| formula | case | method | remark | quadrupole coupling C_Q of ⁷¹Ga [MHz] | field-gradient asymmetry η |
|---|---|---|---|---|---|
| amorphous ternary oxide containing indium and gallium in a mole ratio of 1 to 1 | Ga atom (with a share of the trapped electrons; neighbours O at 1.91, 1.93 and 1.94 Å; nearest metal Ga at 2.45 Å; 1.86 Å from the defect) at an O vacancy (charge 0; the missing O was bonded to 3 Ga; nearest metals Ga at 1.4 Å, Ga at 1.9 Å, Ga at 2.3 Å, In at 3.4 Å and Ga at 3.7 Å) | HSE06 on r²SCAN geometries | such values missed their lab check; a learned potential made the glass | -24.3 | 0.52 |